Computed values

formula  symmetry  method  remark  magnetic moment [μB/atom]
Mn-Fe-Co compound MnFe2Co3  #123  OFR2  -  2.31
SrSm2FeSe5  I4/mcm  r2SCAN meta-GGA  4f moments left out; the magnetic order is undecided  0.44
Ca3Ag3Zn8  Immm  r2SCAN+rVV10  -  0.00
silver palladium fluoride AgPd2F5  #12  r2SCAN+rVV10  -  0.00
rhodium telluride Rh3Te4  #12  r2SCAN+rVV10  -  0.00
hafnium molybdenum nitride Hf4MoN4  #87  r2SCAN+rVV10  -  0.00
Gd2WO6  P212121  r2SCAN meta-GGA  the magnetic order is undecided  0.00
tantalum nickel arsenide Ta2NiAs  #11  r2SCAN meta-GGA  -  0.00
Co-Ir compound Co3Ir2  #12  r2SCAN meta-GGA  -  1.41
Fe3AlC  R-3m  r2SCAN meta-GGA  -  0.00
CeSiO  #63  r2SCAN meta-GGA  -  0.00
tantalum digermanide  #62  r2SCAN meta-GGA  -  0.00
CeIrGeO  #129  r2SCAN meta-GGA  the magnetic order is undecided  0.19
silver nickel tantalum oxide AgNi7Ta16O48  #2  r2SCAN+U  the magnetic order is undecided  0.01
strontium nickel oxide SrNi4O8  #166  r2SCAN+U  -  0.00
Ba4MgAg3  Pmm2  GGA-PBEsol  -  0.00